At the r²SCAN on HSE06 geometries level, Tc on Al's site in α-Al2O3 (R-3c) (charge +3, spin 1/2, about C1 symmetry, nucleus: O with 1 Tc at 1.85 Å and 3 Al at 1.93 to 2.13 Å, 1.85 Å from the atom with the most spin) (remark: the sign means little, as η is near 1) shows a CQ(¹⁷O) of 3.24 MHz.